* monoclinic In3GaAlAs5 (space group Cm), same cell size and shape as In3GaAlSb5: PBE mean distance to the nearest neighbour 2.727 Å, mean distance from the As site to its 4 nearest neighbours 2.803 Å